willemite-II N$_4$Si$_3$, at 15 GPa / HSE06@PBE / calculated min. direct gap: 5.859 eV [expt.: N4Si3 (c (cubic), Fd-3m) at ambient pressure: band gap 4.8 eV]